## gas-phase dissociation ZnMe(dmp) → Zn(dmp) + CH3, dmp: 3-dimethylaminopropyl
r²SCAN-D4//ωB97X-D3(BJ) results
remark: not checked against measurements
BDE(0 K): 2.95 eV

## argutite (germanium(IV) oxide), zinc incorporated on the germanium sublattice, charge -2
DFT (r2SCAN) results
remark: such values missed their lab check
initial-state O 1s core-level binding energy shift relative to the pristine crystal, averaged over 4 atoms at 2.0 Å from the defect center (lower value of 2 inequivalent site types at that distance): -1.67 eV
average initial-state O 1s core-level shift (CLS, binding-energy scale) from pristine bulk for 2 atoms in the shell 2.0 Å from the defect center, higher in value of the shell's 2 environments: -1.40 eV
ΔE$_B$(Ge 2p) relative to the perfect crystal (initial state, mean of 2 atoms 2.8 Å from the defect centre): -0.95 eV
ΔE$_B$(O 1s) relative to the perfect crystal (initial state, mean of 2 atoms 3.3 Å from the defect centre): -0.56 eV
ΔE$_B$(O 1s) relative to the perfect crystal (initial state, mean of 2 atoms 3.4 Å from the defect centre): -0.56 eV
ΔE$_B$(Ge 2p) relative to the perfect crystal (initial state, mean of 3 atoms 3.4 Å from the defect centre): -0.69 eV

## AlHI$_2$ on Al/Co-terminated CoAl(110)
r²SCAN+rVV10//rev-vdW-DF2 results
remark: the same calculation in rev-vdW-DF2 missed its lab check; an adsorbate has partly split; some starts fell apart, so it may be short-lived; the slab's lower magnetic state isn't used
energy of adsorption (negative = exothermic): -3.85 eV
ΔE$_f$ (vs. Al(s), HI(g), H$_2$(g)): -5.30 eV

## GaF$_3$(01$\bar{1}$2) at its fivefold site, reaction Ga(TMEDA)* + 3 F* → Ga vacancy + GaF3(TMEDA)(g) (TMEDA = tetramethylethylenediamine) at a top Ga atom (originally bonded to 5 F), 2.01 nm² cell
HSE06-D3(BJ)//r²SCAN+rVV10 results
remark: not checked against measurements
etch product desorption energy: 5.02 eV

## gaseous MnO2Cl, name: chlorodioxomanganese
ωB97M-V without VV10//ωB97X-D3(BJ) results
remark: a ground state's spin is unsure
permanent electric dipole moment: 0.06 D

## capacitor at V = 0 (film: wurtzite GaN (0001), both electrodes: HfN (111) with Hf termination), 8 cation planes thick, rock-salt HfN strained to fit the film, single domain
PBEsol on r²SCAN+rVV10 geometries results
remark: the same calculation in r2SCAN+rVV10 missed its lab check; an interface reacted; a band edge is near the Fermi level in r2SCAN+rVV10, so carriers may spill into the film; includes any change in the interface's bonding
Φ$_n$(P away from electrode) − Φ$_n$(P toward electrode): 1.12 eV

## reaction Ge(GeH$_3$)(OH)$_2$-GeH$_3$ + NH$_2$O⁻ (Ge-Ge cleavage, aqueous, Ge cluster model), 3 further explicit waters, etchant at 1 mol/L, associative path
ωB97M-V/SMD//B3LYP-D4 results
remark: this method missed its lab check
Gibbs free energy of association of the separated reactants into the reactant complex at 25 °C: -2.0 kJ mol⁻¹
relative free energy ΔG of the adduct IM1 at 25 °C (separated reactants taken as zero): 8.7 kJ mol⁻¹
Gibbs free energy ΔG at 25 °C of the second transition state, in which the Ge–Ge bond breaks, referenced to infinitely separated reactants: 48.7 kJ mol⁻¹
ΔG of the second intermediate vs. separated reactants (bond broken, new group bound to the center, 25 °C): 39.4 kJ mol⁻¹
relative Gibbs energy of the third transition state (hydrogen transfer, 25 °C, separated reactants = 0): 69.9 kJ mol⁻¹
Gibbs free energy change from the separated reactants to the product complex at 25 °C: -3.5 kJ mol⁻¹

## a-Si$_3$N$_4$ with 4.3 NH$_2$/nm² and 4.3 NH/nm², reaction N-H* + MoCl5 → N-MoCl4* + HCl at a full inhibitor layer of benzotriazole (bound by benzotriazole + NH2* → C6H4N3* + NH3; 3.4 per nm²), 1.16 nm² cell
HSE06-D3(BJ)//r²SCAN+rVV10 results
remark: not checked against measurements; a higher saddle may lie on the way; an unconfirmed saddle; its edge-sharing tetrahedra may be unusually reactive; one patch of a glass that a learned potential made; the slab has a lower form
ΔE‡ relative to the separated reactants: 1.82 eV
E$_{TS}$ − E$_{IS}$, with the adsorbed state as initial state (IS): 2.65 eV
ΔE$_{TS}$, inhibited minus uninhibited surface, each at its best site: 3.09 eV